At the r2SCAN+rVV10 level, a surface Hf atom (bonded to 6 O, and to Cl of the adsorbate; 3.3 Å below the adsorbate-free surface's top heavy atom) beside intact adsorbed SiMe3Cl on amorphous HfO2 bearing 6.7 OH groups per square nanometer (coverage 0.84 per nm²) (remark: one small patch, and a learned potential made the glass) shows a shortest bond length Hf-O of 1.97 Å, a longest bond length Hf-O of 2.26 Å and a bond length Hf-Cl (to the adsorbate) of 3.07 Å.